Computed values

crystal, symmetry, system, method, remark, result
monoclinic ZrO2, P21/c, "F on O's site next to interstitial F, charge -1, spin 1/2, on the O site with 3 Zr at a mean 2.09 Å, about C1 symmetry, nucleus: Zr with 6 O at 2.13 to 2.30 Å and 2 F at 2.31 to 2.52 Å, with the most spin", hybrid DFT (HSE06), not checked against measurements, quadrupole interaction constant eQV_zz/h for zirconium-91 43.6 MHz; EFG asymmetry parameter η 0.68
ordered Hf₀.₅Zr₀.₅O₂, Pc, "Y-N pair (Y(Hf)–N(O)), polar orthorhombic phase, Hf and Zr in alternate (001) planes, charge +3, spin 1/2, on the O site with 2 Hf and 1 Zr at a mean 2.11 Å, about C1 symmetry, nucleus: Zr with 6 O at 1.99 to 2.24 Å and 1 N at 2.26 Å, 2.26 Å from the atom with the most spin", DD-PBE0 on HSE06 geometries, -, quadrupole interaction constant eQV_zz/h for zirconium-91 55.3 MHz; integrated spin magnetization in the atom's Voronoi volume 0.020 electrons